Pd6MgCa (P4/mmm) was studied in r2SCAN meta-GGA, where its V/N equals 16 Å³ per atom.

Within PET-OMat-S (machine-learned potential), AlMgIr2 (P4/mmm) (remark: without LO-TO splitting) is found to have an ω_max(Γ) of 380 cm-1.

Ni2Cd3 (P-3m1) was studied in DFT (PBEsol), where its V/N equals 17 Å³ per atom.

Within HSE06 hybrid DFT, ZrRb2Cl2I4 (C2/m) is found to have a smallest first-neighbour distance of zirconium of 2.438 angstrom and a longest Zr–neighbour distance in the first coordination sphere of 2.438 angstrom.

In2TlCsI4 (P2/m) (under uniaxial strain of +0.5% in the [010] direction) was studied in HSE06 hybrid DFT, where its calculated lowest direct band-gap energy E_dir equals 2.759 eV.

Within DFT-LDA, MgP2 (I4122) is found to have a formation energy from the elements of -0.4 eV atom⁻¹.

Within HSE06 hybrid DFT, Al3GaN3As (R3m) is found to have an electronic DOS in a window of about ±0.2 eV centered on the Fermi energy of 0.115 states/eV per atom.

Al2Ga3P2N3 (R3m) was studied in PET-MAD-S 1.6 (machine-learned potential), where its Hill-averaged shear modulus GH equals 70.44 GPa, its Young's modulus E in the Hill approximation equals 178.2 GPa, its c11 equals 214.7 GPa, its c12 equals 63.28 GPa, its c13 equals 75.36 GPa and its c33 equals 295.5 GPa.

Within r2SCAN meta-GGA, hexagonal cesium vanadium trichloride (P63/mmc) (remark: not the ground state; without LO-TO splitting) is found to have an ω_max(Γ) of 327 cm-1.

Within r2SCAN+rVV10, InAg2Ni (I4/mmm) is found to have a V/N of 16 Å³ per atom.

Within DFT (PBEsol), RhRbTe2 (R-3m) is found to have a c13 of 27.43 GPa, a c33 of 53.33 GPa, a c44 of 21.93 GPa, a VRH Poisson's ratio of 0.276, a vL (polycrystal) of 3.462 km s⁻¹ and a polycrystalline transverse sound velocity of 1.925 km s⁻¹.

Within HSE06 hybrid DFT, LaGe5 (Immm) is found to have a formation energy from the elements of -0.3 eV atom⁻¹.

Within r2SCAN meta-GGA, Fe5W3 (P4/mmm) is found to have a V/N of 13 Å³ per atom.

TaRbOI2Br2 (C2) was studied in rVV10, where its Hill-averaged shear modulus GH equals 13.33 GPa, its Young's modulus E in the Hill approximation equals 33.18 GPa, its max. Γ phonon freq. (computed cell) equals 477.3 cm-1, its energy of mixing ΔE_mix (reference states: RbTaOBr4 and RbTaOI4, both in space group C2) equals 0.857 meV per atom, its VRH Poisson's ratio equals 0.245 and its vL (polycrystal) equals 2.720 km s⁻¹.

Within r2SCAN meta-GGA, phi-AgIn2 (I4/mcm) (-2% biaxial strain in the (001) plane) (remark: doubtful: the k-mesh, or the interpolation on it, may be too coarse) is found to have a strain energy of 6.141 meV per atom.

VMn3Ga2C2 (P3m1) was studied in PET-OMat-S (machine-learned potential), where its bulk modulus equals 159 GPa.

Within DFT (PBEsol), tricopper silicide (I4/mmm) is found to have a basal-plane ρλ of 8.856 10⁻¹⁶ Ω m² and a ρλ figure of merit for c-axis transport of 10.77 10⁻¹⁶ Ω m².

SnInAgS4 (I-4) was studied in TASK, where its electron effective mass equals 0.32 mₑ.

InCo2Ge2 (C2/m) was studied in HISS, where its V/N equals 15 Å³ per atom.

Within r2SCAN meta-GGA, Ga3AuCa2 (Cm) (under uniaxial strain of -2.4% in the [001] direction) is found to have a V/N of 21 Å³ per atom.

Within SOGGA11, Ta2Y2GeSi (P4mm) is found to have a V/N of 22 Å³ per atom.

Within DFT-LDA, Na3TaS2Se2 (Fmm2) is found to have an electron effective mass of 1.60 mₑ.

Within DFT (PBEsol), Al4ScSb4P (I-4) is found to have a calculated VBM–CBM gap of 1.3 eV.

V2SnO6 (C2/c) was studied in DFT (PBEsol), where its wavenumber of the lowest-lying optical phonon at the Brillouin zone centre (negative if imaginary) equals 66.65 cm-1.